Calculated properties

[r2SCAN] intermetallic SrMgRh in #62: Re ε_r at 633 nm wavelength = -2.8, imaginary part of the dielectric function at 633 nm = 16
[HSE06] elpasolite Cs2KGaF6: computed minimum direct band gap = 8.69 eV, computed band gap with SOC = 8.68 eV